We ran DFT (r2SCAN) on NiZn4 (space group I4/m) and found that its stiffness matrix element C16 is -19.0 GPa.

We ran DFT (r2SCAN) on AgScSnS3 (space group Cmcm) and found that its stiffness matrix element C44 is 13.9 GPa, its stiffness matrix element C55 is 25.3 GPa and its stiffness matrix element C66 is 23.3 GPa.